crystal  space group  case  theory  a-axis lattice constant [Å]  unit-cell edge length c [Å]  average distance from the impurity site to the 3 nearest atoms [Å]  relative change in mean atomic volume [%]
WTaSe2Te2  P3m1, no. 156  I at the Te position (next to 3 W), 12.5% I  rev-vdW-DF2  3.499  13.35  2.765  -1.164